[r²SCAN+SOC] WZrC2 in P-6, using the WTiC2 cell parameters: DOS within ~0.4 eV of EF = 0.492 states/eV per atom
[PET-OMAD-S+D3(BJ) (machine-learned potential)] ZrTeS4 in C2/m: polycrystalline shear modulus in the Voigt-Reuss-Hill approximation = 28.12 GPa, Young's modulus E in the Hill approximation = 68.87 GPa, polycrystalline Poisson's ratio ν (Hill average) = 0.225
[HSE06+D3(BJ)] Zr2SSe2Te in P3m1: E_f = -1.49 eV/atom
[DFT (PBEsol)] Sn2Si7C in R3m: ΘD (elastic) = 435.6 K
[DFT (PBEsol)] MgCd2HgTe4 in Pm, at p = 4 GPa (remark: without LO-TO splitting): highest optical phonon frequency at Γ = 282 cm^-1
[HSE06 hybrid DFT] ScGaAl2N4 in P4mm, at 6 GPa: theoretical direct band gap = 1.850 eV
[DFT (PBEsol)] CoMo3 in Immm: polycrystalline Poisson's ratio ν (Hill average) = 0.342, polycrystalline longitudinal elastic wave velocity vl = 6.082 km s⁻¹, aggregate shear-wave velocity VS = 2.980 km s⁻¹, ΘD (elastic) = 411.4 K
[DFT (PBEsol)] B5N4Sb in I-4 (remark: without LO-TO splitting): highest optical phonon frequency at Γ = 969 cm^-1